DFT results

Crystal, Symmetry, Case, Theory, Remark, Result
Bi14O16(SeO4)5, C2, "Cl on O's site, site 4c at 0.23 0.22 0.31", r2SCAN with HSE06 band edges, further charges may be stable, (+/-) thermodynamic transition level above the valence band edge 1.76 eV; (+/-) thermodynamic transition level below the conduction band edge 2.10 eV
orthorhombic ordered Ga0.25Al0.75N, Pmn21, Ga-site Mg, DD-RSH-CAM, further charges may be stable, (0/-) thermodynamic transition level above the valence band edge 1.18 eV; (0/-) thermodynamic transition level below the conduction band edge 4.56 eV
cubic ordered Mg0.25Hg0.75Te, P-43m, Mg-site Al, r2SCAN+rVV10 with HSE06 band edges, -, (+/0) thermodynamic transition level above the valence band edge 0.76 eV; (+/0) thermodynamic transition level below the conduction band edge 0.00 eV
monoclinic Cu2 Mg1 S1 Se3 Si1, Cm, Mg-site Co, hybrid DFT (HSE06), -, (0/-) thermodynamic transition level above the valence band edge 1.67 eV; (0/-) thermodynamic transition level below the conduction band edge 0.55 eV
orthorhombic copper magnesium vanadium oxide CuMgVO4, Cmcm, interstitial H atom, hybrid DFT (HSE06), -, (+/0) thermodynamic transition level above the valence band edge 0.86 eV; (+/0) thermodynamic transition level below the conduction band edge 1.78 eV
V2O5, Pnma, "O vacancy, site 4c at 0.29 0.25 0.88", hybrid DFT (HSE06), further charges may be stable, (2+/+) thermodynamic transition level above the valence band edge 2.40 eV; (2+/+) thermodynamic transition level below the conduction band edge 1.16 eV
Ga4SnS7, Pc, Sb on Sn's site, hybrid DFT (HSE06), further charges may be stable, (+/-) thermodynamic transition level above the valence band edge 2.29 eV; (+/-) thermodynamic transition level below the conduction band edge 0.95 eV; (-/3-) thermodynamic transition level above the valence band edge 2.57 eV; (-/3-) thermodynamic transition level below the conduction band edge 0.67 eV
zincite (zinc monoxide), -, Zn-site Sn, hybrid DFT (HSE06), at or just beyond a band edge in HSE06, (+/0) thermodynamic transition level above the valence band edge 2.59 eV; (+/0) thermodynamic transition level below the conduction band edge -0.06 eV
tetragonal zinc beryllium selenide ZnBeSe2, I-42d, Se vacancy, DD-RSH-CAM, further charges may be stable, (2+/0) thermodynamic transition level above the valence band edge 1.75 eV; (2+/0) thermodynamic transition level below the conduction band edge 2.29 eV; (0/2-) thermodynamic transition level above the valence band edge 3.50 eV; (0/2-) thermodynamic transition level below the conduction band edge 0.54 eV
cubic gold niobium telluride Au3NbTe4, P-43m, Te vacancy, r2SCAN+rVV10 with HSE06 band edges, -, (0/-) thermodynamic transition level above the valence band edge 0.92 eV; (0/-) thermodynamic transition level below the conduction band edge 0.66 eV; (-/2-) thermodynamic transition level above the valence band edge 1.24 eV; (-/2-) thermodynamic transition level below the conduction band edge 0.33 eV
MgSnAsP, I212121, C on P's site, r2SCAN+rVV10 with HSE06 band edges, -, (0/-) thermodynamic transition level above the valence band edge 0.20 eV; (0/-) thermodynamic transition level below the conduction band edge 1.51 eV
rhombohedral As1 Ca8 I4 P3, R-3m, "Ca-site Li, Wyckoff position 18h (0.16, 0.84, 0.6)", r2SCAN+rVV10 with HSE06 band edges, further charges may be stable, (0/-) thermodynamic transition level above the valence band edge 0.58 eV; (0/-) thermodynamic transition level below the conduction band edge 1.69 eV
HgTe, P3221, I on Te's site, r2SCAN+rVV10 with HSE06 band edges, further charges may be stable, (+/-) thermodynamic transition level above the valence band edge 0.93 eV; (+/-) thermodynamic transition level below the conduction band edge 0.03 eV
tetragonal ordered CdTe0.5Se0.5, I-42d, Se vacancy, r2SCAN+rVV10 with HSE06 band edges, further charges may be stable, (2+/0) thermodynamic transition level above the valence band edge 0.79 eV; (2+/0) thermodynamic transition level below the conduction band edge 0.67 eV
monoclinic strontium zinc bismuth phosphide Sr2ZnBiP, P21/m, "Sr vacancy, crystallographic site 2e, x/a = 0.19, y/b = 0.25, z/c = 0.39", r2SCAN+rVV10 with HSE06 band edges, -, (0/-) thermodynamic transition level above the valence band edge 0.01 eV; (0/-) thermodynamic transition level below the conduction band edge 0.83 eV; (-/2-) thermodynamic transition level above the valence band edge 0.03 eV; (-/2-) thermodynamic transition level below the conduction band edge 0.81 eV
Ti3Sn7O20, Cmmm, "Al on Ti's site, site 2a at 0 0 0", DD-RSH-CAM, further charges may be stable, (0/-) thermodynamic transition level above the valence band edge 1.66 eV; (0/-) thermodynamic transition level below the conduction band edge 3.44 eV
monoclinic barium lanthanum niobium oxide Ba2LaNbO6, C2/m, interstitial H atom, hybrid DFT (HSE06), -, (+/-) thermodynamic transition level above the valence band edge 3.89 eV; (+/-) thermodynamic transition level below the conduction band edge 0.69 eV
O'-form phosphoric anhydride, -, "O-site C, 8d site (0.13, 0.0, 0.29)", DD-RSH-CAM, -, (2+/+) thermodynamic transition level above the valence band edge 1.98 eV; (2+/+) thermodynamic transition level below the conduction band edge 8.24 eV; (+/0) thermodynamic transition level above the valence band edge 4.70 eV; (+/0) thermodynamic transition level below the conduction band edge 5.53 eV; (0/-) thermodynamic transition level above the valence band edge 6.44 eV; (0/-) thermodynamic transition level below the conduction band edge 3.78 eV
monoclinic Be1 Na2 O4 Si1, P21/c, Si-site Al, hybrid DFT (HSE06), -, (0/-) thermodynamic transition level above the valence band edge 1.38 eV; (0/-) thermodynamic transition level below the conduction band edge 5.15 eV
tetragonal ordered CdTe0.2S0.8, I-4m2, "S-site F, crystallographic site 4f, (x, y, z) = (0, 0.5, 0.05)", hybrid DFT (HSE06), -, (+/0) thermodynamic transition level above the valence band edge 1.36 eV; (+/0) thermodynamic transition level below the conduction band edge 0.02 eV
Al2Ge2O7, C2/c, Sb on Ge's site, hybrid DFT (HSE06), further charges may be stable, (+/-) thermodynamic transition level above the valence band edge 3.75 eV; (+/-) thermodynamic transition level below the conduction band edge 1.88 eV
monoclinic Cd1 Cu2 Ge1 S2 Se2, C2, Ge-site Al, hybrid DFT (HSE06), -, (0/-) thermodynamic transition level above the valence band edge 0.05 eV; (0/-) thermodynamic transition level below the conduction band edge 1.15 eV
cubic ordered GaAs0.875P0.125, F-43m, P-site O, DD-RSH-CAM, -, (+/0) thermodynamic transition level above the valence band edge 0.86 eV; (+/0) thermodynamic transition level below the conduction band edge 0.77 eV; (0/-) thermodynamic transition level above the valence band edge 1.16 eV; (0/-) thermodynamic transition level below the conduction band edge 0.47 eV
hexagonal ordered W0.75Mo0.25Se2, P-6m2, "W vacancy, crystallographic site 1a located at 0, 0, 0", hybrid DFT (HSE06), -, (0/-) thermodynamic transition level above the valence band edge 0.59 eV; (0/-) thermodynamic transition level below the conduction band edge 0.84 eV; (-/2-) thermodynamic transition level above the valence band edge 1.05 eV; (-/2-) thermodynamic transition level below the conduction band edge 0.38 eV